Simulation summary

| Formula | Space group | Theory | Remark | Formation energy per atom [eV per atom] |
|---|---|---|---|---|
| As9Se2S4 | P-1 | MACE-MPA-0 (machine-learned potential) | doubtful: it includes the strain energy of another functional's geometry | 0.0 |
| Co12NiPd3 | P-6m2 | HSE06 | doubtful: it includes the strain energy of another functional's geometry | 0.0 |
| VTiSi4 | F222 | rMS-RPBEl | doubtful: it includes the strain energy of another functional's geometry | -0.5 |
| Cd2HgSSe2 | P3m1 | HSE06 | - | -0.6 |
| Sr2CaGa2Ge2 | Immm | r²SCAN | - | -0.7 |
| BaSr2Al2SnO9 | P-3m1 | MACE-MPA-0 (machine-learned potential) | - | -2.6 |
| IrCu3 | P63/mmc | r²SCAN | - | 0.1 |
| Cd4ZnHgS4Se2 | Cm | LDA | - | -0.6 |